DFT results

crystal; symmetry; system; theory; remark; result
single Mo adatom on a free-standing pristine 1H-WS2 monolayer; -; -; RPBE on r2SCAN+rVV10 geometries; the same calculation in r2SCAN+rVV10 missed its lab check; ETS (through-sheet penetration, free atom = 0) 2.92 eV
a bilayer of WSSe (S-W-Se from the bottom) on WSe2 in AbA CbC stacking; -; sites lettered from the bottom, anions in capitals, strained to a common lattice; rev-vdW-DF2; not checked against measurements; theoretical energy gap 0.97 eV
EtCpH adsorbed on Al-terminated RuAl(100); -; EtCpH: 1-ethylcyclopentadiene; RPBE//rev-vdW-DF2; the same calculation in rev-vdW-DF2 missed its lab check; "ΔE_ads (negative for stable adsorption) -0.30 eV; formation energy (reference species: CH4(g), H2(g)) 7.64 eV"
H2S adsorbed on a β-Si3N4(0001) surface terminated with 6.0 NH2 nm⁻² and 6.0 NH nm⁻²; -; molecular adsorbate, areal density 0.67 nm⁻²; RPA+rSE@PBEsol//r2SCAN+rVV10; not checked against measurements; binding energy to the surface (negative if bound) -0.26 eV
gas-phase dissociative ionization e⁻ + AlEt3 → AlEt2 + C2H5⁺ + 2 e⁻; -; -; r2SCAN-D4//ωB97X-D3(BJ); not checked against measurements; thermochemical reaction threshold ΔE(0 K) 11.25 eV
pre-reactive complex for the protonolysis reaction IrCl3 + HI → IrCl2I + HCl in the gas phase; -; total spin 1; ωB97M-V//ωB97X-D3(BJ); "not checked against measurements; strong spin-orbit coupling is left out"; ΔH_298 with respect to the isolated reactants -79.6 kJ mol⁻¹
Ru(0001) with one fcc-bound H atom per top-layer Ru atom; -; "C atom (in C11H24N3Zr, which has no bond to the surface; bonded to H, 2 C and Zr; one of 5 alike) of reacted ZrCp(NMe2)3 (turned into C11H24N3Zr (with H from the slab, with no bond to the surface)), 0.99 nm⁻² coverage"; PBEsol ΔSCF on r2SCAN+rVV10 geometries; "not checked against measurements; other products may be lower; the hole is probably overscreened in this small cell; a charge-transfer final state, so the main line may lie higher"; core-level C 1s binding-energy shift (relative to C bonded to H, 2 C and Zr in gaseous ZrCp(NMe2)3, after adding the adsorbate-free surface's work function) 0.77 eV
an O vacancy with added 2 H near the interface of amorphous SiO2 on amorphous InGaZnO4 (model 2); -; 1.2 Å into the amorphous InGaZnO4 from interface 1; DFT-r2SCAN; "one site in one model; the passivant doesn't stay bonded at the defect; the defect moves or rebonds away from this site; this method missed its lab check"; "length of the O-H bond, charge +4 0.977 angstrom; harmonic-approximation O-H stretch wavenumber ν̃ at q = +4 3581 cm^-1; anharmonic O-H stretch LVM frequency, charge state +4 3386 cm^-1; harmonic ω(O-D) at charge state +4 2607 cm^-1; anharmonic O-D LVM wavenumber, q = +4 2503 cm^-1"
amorphous oxide with a metal composition of In:Ga:Zn = 1:3:2; -; "In atom (neighbours O at 2.10, 2.13, 2.19, 2.27 and 2.45 Å; H at 1.99 Å; nearest metal Ga at 3.00 Å; 1.99 Å from the defect) at an O vacancy holding one H (charge 0; as H on metal; the missing O was bonded to 1 In and 2 Ga; nearest metals Ga at 1.6 Å, Ga at 1.9 Å, In at 2.5 Å, Zn at 3.3 Å and In at 3.5 Å)"; LAK on r2SCAN geometries; "a learned potential made the glass; it may ionize in a larger cell; this form is never the stable one in HSE06"; "s-orbital spin population in the atom's PAW sphere 0.024 electrons; p-projected spin density integrated over the atomic PAW sphere 0.030 electrons; nd↑ − nd↓ in the atom's PAW sphere 0.007 electrons"
substrate-free TiO2 film (tetragonal rutile, P42/mnm) with (110) orientation and 4 layers of cations; -; 2 by 1 cell, top and bottom faces each with 2 × (O removed, NH put in its place) per 38 Å² cell; r2SCAN+rVV10; not checked against measurements; "cation interlayer relaxation Δd_1,2 vs. bulk (counted from the surface inward, top and bottom averaged) -0.9 %; cation interlayer relaxation Δd_2,3 vs. bulk (counted from the surface inward, top and bottom averaged) 1.0 %"
first transition state in the aqueous cleavage of the Sn-O bond of Sn(OH)3-OSn(OH)3 (a cluster model of SnO2) by HF2⁻ with NH4⁺; -; "3 further explicit waters, etchant at 1 mol/L, its parts already together, a path on which the metal first binds the new group; at this point: Sn-F forms and H transfer"; ωB97M-V/SMD//B3LYP-D4; -; "Sn-O WBO (bond to leaving group) 0.39; IAO-derived charge of the tin center 1.96 e; leaving O atom charge (IAO) -0.85 e; forming-bond Sn–F Wiberg index 0.05"
gas-phase DEA reaction GeOCl + e⁻ → GeCl + O⁻; -; -; PBE0-D3(BJ)//ωB97X-D3(BJ); not checked against measurements; thermochemical reaction threshold ΔE(0 K) 2.61 eV
alpha-SnO; P4/nmm; Y on Sn's site next to interstitial H, charge 0, C4v symmetry, local vibrational mode: the highest of 2, mainly a stretch of Y-H; DFT-r2SCAN; -; "harmonic frequency shift on replacing the defect's hydrogen with deuterium -393.7 cm^-1; harmonic H/D frequency ratio with the defect's H replaced by D 1.405"
polar orthorhombic Hf0.5Zr0.5O2 (space group 29) with a cation-site Ge fraction of 6.25%; -; Hf15Zr15Ge2O64 SQS (one configuration), (111) film, in-plane strain 0% biaxial, single domain, long axis labelled 1, polarization axis labelled 3 with its sense taken from the fluorite parent; DFT-r2SCAN; not checked against measurements; "elastic modulus C44 83 GPa; elastic modulus C55 57 GPa; elastic modulus C66 102 GPa"
amorphous InGaZnO4 (cooled at 3 K/ps); -; "O atom (bonded to 2 In, 1 Ga and 1 Zn; 3.17 Å from the defect) at an O vacancy holding one H (charge -1; as H on metal; the missing O was bonded to 3 In; nearest metals In at 1.6 Å, In at 2.1 Å, In at 2.2 Å, Ga at 2.9 Å and Ga at 3.5 Å)"; HSE06 on r2SCAN geometries; "such values missed their lab check; a learned potential made the glass; metals trap two of the electrons, and in HSE06 such forms are almost never as stable as charge +1; the sign means little, as η is near 1"; electric quadrupole coupling constant C_Q of the O-17 nucleus 1.61 MHz
the second transition state in the aqueous cleavage of the Si-O bond of Si(OH)3-OSi(OH)3 (a cluster model of SiO2) by water (helped by acetic acid); -; "3 further explicit waters, etchant at 1 mol/L, associative path; at this point: 2 H transfers"; B3LYP-D4/C-PCM; -; "Si–O_LG distance (LG: leaving group) 1.905 angstrom; magnitude of the imaginary vibrational frequency 192 cm^-1"
carbon-depositing step CH3C* → CH3* + C* on silicon-terminated TaSi2(10-12); -; -; optB88-vdW//rev-vdW-DF2; "the same calculation in rev-vdW-DF2 missed its lab check; the surface itself rearranges"; forward activation barrier from the adsorbed reactant 2.01 eV
gas-phase dissociative electron attachment e⁻ + CH2=C=O → CH2C + O⁻; -; parent molecule: ketene; ωB97M-V//ωB97X-D3(BJ); not checked against measurements; thermochemical reaction threshold ΔE(0 K) 5.80 eV
free-standing (110) slab of polar orthorhombic (Pca21) Hf0.5Zr0.5O2 with 8 cation layers; -; polar c axis, alternating Hf and Zr planes, under +3% biaxial strain, clean surfaces; r2SCAN+rVV10; "not checked against measurements; the k-mesh can miss a band edge"; "two-surface average ionization energy (IE) 6.12 eV; Eea averaged over the two sides 1.94 eV; theoretical energy gap (counting any surface states) 4.19 eV"
α-quartz SiO2; P3221; Cr on Si's site, net spin 1 μB at charge +1 and 2 μB at charge 0; DFT-r2SCAN; such barriers missed their lab check, and real ones can be far lower; hole capture barrier from Marcus theory (initial charge state 0) 0.01 eV
Au_5 on bare Si(100)-p(2×2) featuring buckled surface dimers, no passivation; -; most stable cluster geometry obtained, surface reaction not included; rev-vdW-DF2; "the same calculation in r2SCAN+rVV10 missed its lab check; may include a change of the surface itself; rests on an intact structure that is metastable against reacting with the surface"; detachment energy of one atom to an isolated adatom 0.49 eV
Mo(110) (clean surface); -; "reaction Mo(MeCp)(CO)2(NO) → O* + C8H7MoNO2* (Mo(MeCp)(CO)2(NO) = dicarbonyl(methylcyclopentadienyl)(nitrosyl)molybdenum) at a full inhibitor layer of acetylacetone (enol) (bound by Hacac → C5H7O2* + ½ H2; 3.3 per nm²), 10 Pa gas pressure, 1.54 nm² cell"; transition-state theory on r2SCAN+rVV10; "not checked against measurements; a higher saddle may lie on the way; a spectator ligand has slipped on or left its metal; the inhibitors move aside, over an unknown barrier; with estimated vibrations"; "log10 of the net rate per site in s⁻¹ at 150 °C, ignoring competing reactions -21.1; log10 of the net rate per site in s⁻¹ at 250 °C, ignoring competing reactions -17.9; log10 of the net rate per site in s⁻¹ at 350 °C, ignoring competing reactions -15.7"
substitutional defect Pd_Se in an unsupported 2H-WSe2 sheet one monolayer thick; -; -; rev-vdW-DF2; "a lower bound, as the guest's own compounds aren't counted; not checked against measurements"; "formation energy of the neutral defect under W-rich conditions, with μ_Pd referenced to fcc Pd 1.68 eV; formation energy of the neutral defect under Se-rich conditions, with μ_Pd referenced to fcc Pd 2.42 eV"
the gas-phase reaction CoO → Co + O; -; -; r2SCAN+rVV10//PBE0-D3(BJ); not checked against measurements; molar reaction enthalpy at 298 K 438.3 kJ mol⁻¹